Formula	Symmetry	System	Theory	Remark	Substitution energy [eV]
SrCo2PAs	I4mm, tetragonal	Rh atom occupying a Co lattice site, 1 in 10	r2SCAN	doubtful	-0.57
Na2SrThTe4	P2/m	Sb substituting for Te (next to 3 Na, 1 Sr and 2 Th), 1 in 16	PBEsol	-	2.18
Ca2Cu3O5	Cmmm	Y substituting for Ca, 1 in 8	r2SCAN	-	-2.10
B1 gallium(III) nitride	-	W atom occupying a Ga lattice site, 1 in 16	TM	doubtful: it includes the strain energy of another functional's geometry	2.41
Cu2ZnSnS4 (copper zinc tin sulfide)	P-42c, tetragonal	In atom occupying a Sn lattice site, 1 in 4	PET-MAD-S 1.6+D3(BJ) (machine-learned potential)	-	-0.63
CaY2ZrO6	R3, rhombohedral	Cd atom occupying an Y lattice site (site 2 of 2), 1 in 8	SevenNet-0 (machine-learned potential)	-	6.64
B1 indium(III) arsenide	-	Se atom occupying an As lattice site, 1 in 16	LDA	-	-1.07
ZrMoSeTe3	P3m1, trigonal	Sb atom occupying a Te lattice site (site 3 of 3), 1 in 12	r²SCAN+rVV10	-	1.44